PBEsol run on ThCoSi3 (space group I4mm), (100) surface, 12.4 Å film finished: surface energy per unit area = 1.59 J/m2
PBEsol run on MgSc2GeO6 (space group No. 14), (0 1 0) surface, slab thickness = 5.3 Å finished: surface energy per unit area = 1.36 J/m2